Relaxed structures from a DFT study of the gas-phase oxygen transfer Cu(acac) + N2O → CuO(acac) + N2; acac: acetylacetonate

They can include metastable forms and fragments. Learned potentials proposed many of the starting structures.

A free molecule (5 C, 1 Cu, 7 H and 3 O atoms, triplet), relaxed in ωB97X-D3(BJ):
16
pbc="F F F"
Cu 2.505 -0.04 0.564
C -1.192 -1.65 1.67
H -1.155 -1.372 2.735
H -0.906 -2.71 1.601
H -2.213 -1.517 1.291
C -0.183 -0.821 0.915
O 1.022 -0.948 1.313
C -0.606 0.009 -0.137
H -1.669 0.025 -0.377
C 0.252 0.819 -0.9
C -0.31 1.673 -2.008
H -0.063 2.727 -1.806
H 0.181 1.399 -2.954
H -1.398 1.564 -2.113
O 1.515 0.907 -0.742
O 4.22 -0.065 0.949

A free molecule (5 C, 1 Cu, 7 H and 3 O atoms, singlet), relaxed in ωB97X-D3(BJ):
16
pbc="F F F"
Cu 0.146 1.292 2.207
C -1.012 1.692 -1.775
H -1.011 1.01 -2.634
H -2.037 2.043 -1.583
H -0.402 2.579 -2.007
C -0.476 1.045 -0.524
O -0.456 1.8 0.507
C -0.047 -0.29 -0.551
H -0.115 -0.83 -1.496
C 0.466 -0.977 0.565
C 0.901 -2.414 0.427
H 1.962 -2.493 0.71
H 0.761 -2.799 -0.591
H 0.328 -3.029 1.137
O 0.605 -0.485 1.732
O 0.388 1.857 3.876

The reactants' complex (5 C, 1 Cu, 7 H, 2 N and 3 O atoms, singlet), relaxed in ωB97X-D3(BJ):
18
pbc="F F F"
Cu -0.216 1.823 -0.509
C 2.534 -1.377 -0.421
H 2.805 -1.389 -1.488
H 3.352 -0.873 0.117
H 2.439 -2.409 -0.057
C 1.263 -0.571 -0.246
O 1.33 0.63 -0.654
C 0.142 -1.2 0.336
H 0.265 -2.244 0.627
C -1.123 -0.622 0.58
C -2.197 -1.479 1.218
H -2.523 -1.001 2.155
H -1.859 -2.502 1.429
H -3.071 -1.511 0.549
O -1.473 0.57 0.317
N -0.429 3.631 -1.014
N -0.554 4.699 -1.313
O -0.686 5.825 -1.627
